{"compound": "gaseous Sb(NH2)3⁺", "system": "doublet, cation of: triamidoantimony", "method": "ωB97X-D3(BJ)", "r(Sb-N) (center to ligand) [Å]": 1.973, "nitrogen–antimony–nitrogen angle [deg]": 101}
{"compound": "gaseous Sb(NMe2)⁺", "system": "doublet, cation of: (dimethylamido)antimony", "method": "ωB97X-D3(BJ)", "Sb–N distance [Å]": 1.919}
{"compound": "gaseous Sb(NiPr2)3", "method": "PBE0-D3(BJ)", "Sb-N internuclear separation (center-ligand) [Å]": 2.031, "intrinsic atomic orbital partial charge on the central antimony [e]": 1.06, "net Bader charge on the Sb center [e]": 1.61}
{"compound": "gaseous Sb(NH2)⁻", "system": "doublet, anion of: amidoantimony", "method": "ωB97X-D3(BJ)", "Sb–N distance [Å]": 2.097}